Y2ScN3 [P-3m1] by ensemble Monte Carlo (on r2SCAN's valleys corrected by HSE06) (remark: with imaginary phonons left out) → electron mobility parallel to the electric field (Monte Carlo) 850 cm² V⁻¹ s⁻¹, mean electron velocity over the first 50 nm of travel (E = 300 kV/cm) 3.29 10⁷ cm/s
tetragonal Fe5GaGe2 [#139] by DFT-r2SCAN → E_f 0.0 eV per atom
trigonal Bi4InSe7 [#164] by r2SCAN+rVV10 → a-axis plasma frequency 1.80 eV, plasma frequency ωp along b 1.80 eV, plasma frequency ωp along c 0.62 eV, plasma frequency maximized over polarization directions 1.80 eV
orthorhombic Ag5Si2 [#63] by DFT-r2SCAN → E_f 0.3 eV per atom
TaNbB [Cmcm], (101) surface by r2SCAN+rVV10 → specific surface energy 3.3 J m-2
rhombohedral Hf4BN3 [#166] by DFT-r2SCAN → atomic volume 12 A^3/atom
tetragonal Li2HgGeO4 [#121] by DFT-r2SCAN → atomic volume 12 A^3/atom
CaGeO3 wollastonite [#2], gap: HSE06, wavelength: 589, thickness: 500 by an independent-particle absorption spectrum (r2SCAN, shifted to HSE06's gap) → calculated absorption onset relative to the band gap 0.23 eV, index of refraction at 589 nm 1.71, Δn at 589 nm 0.046
triclinic Sn4SeS3 (20-1) [#2] by r2SCAN+rVV10 → specific surface energy 0.4 J m-2
trigonal BaMgO2 [#152] by HSEsol → magnetic moment 0.0 μ_B/atom
Nb2O3 [C2/c] by DFT-HSE06 → calculated energy gap 0.0 eV
cubic ZrNi4Zn (110) [#216], ISPIN = 1 by DFT-r2SCAN → work function φ 4.2 eV
trigonal BaIn2Ge2 [#164] by r2SCAN+rVV10 → ρ 6.06 g cm⁻³, signed distance to the hull of all other phases (positive above) -1 meV/atom, cohesion energy 3.57 eV per atom, D(EF) 0.07 per eV per atom
trigonal Ni9SiSb2 [#164] by DFT-r2SCAN → B0 202 GPa
monoclinic HfTi4N4 [#12] by DFT-r2SCAN → B0 233 GPa
Cd2HfO4 [C2/m] by DFT-r2SCAN → B0 90 GPa
monoclinic LiCa3Zr3TaO12 [#4] by DFT-r2SCAN → calculated energy gap 4.6 eV
orthorhombic Gd7Ni2Te2 [#44] by DFT-r2SCAN → atomic volume 27 A^3/atom
Mg2SnSiN4 [Pmn21], plane: (1 0 0), donors: 10, acceptors: 10, bias: 0.6, permittivity: 11.3 by Kwant, on bands from HSE06 with spin-orbit coupling (remark: with a chosen permittivity of 11.3) → tunnel current density J_tun at a reverse voltage of 0.6 V -1.2 log₁₀ of A/cm²
cubic Ni3Ga7 [#229] by DFT-r2SCAN → ρ 7.54 g cm⁻³, signed distance to the hull of all other phases (positive above) 30 meV/atom, cohesion energy 3.69 eV per atom, D(EF) 0.21 per eV per atom
hexagonal TiWNi6 [#187] by DFT-r2SCAN → E_f -0.2 eV per atom
phase II KNO3 by r2SCAN's bands fitted to HSE06's (with spin-orbit coupling) → Eg of the adopted band structure in HSE06 with spin-orbit interaction 5.12 eV
triclinic Ba9Ca3La4Fe8O30 [#1] by r2SCAN+U, with HSE06's ε∞ → ω_max(Γ) with LO–TO splitting 724 cm⁻¹
cubic Ho6Cu16Al7 [#225] by DFT-r2SCAN → atomic volume 16 A^3/atom
Ba5Mo2N7 [P-1] by DFT-r2SCAN → static relative permittivity 18
trigonal AlGeO3 [#162] by r2SCANh → E_f -2.5 eV per atom
triclinic SrMgV(PO4)2 [#2] by r2SCAN+U → B0 81 GPa
trigonal CsSc(SO4)2 [#164] by DFT-HSE06 → calculated energy gap 6.2 eV
cubic Laves phase YRh2 (211) by DFT-r2SCAN → specific surface energy 2.0 J m-2
triclinic Ni7PdGe8 (100) [#2], ISPIN = 1 by DFT-r2SCAN → specific surface energy 1.4 J m-2
tetragonal Li2CaGeO4 [#121] by DFT-HSE06 (remark: without LO-TO splitting) → top zone-centre optical mode 745 cm⁻¹
Tb5AsSe5 [C2/m] by isotropic Eliashberg theory in r2SCAN → Tc from the isotropic Eliashberg equations using r2SCAN with any SOC correction applied 0.0 K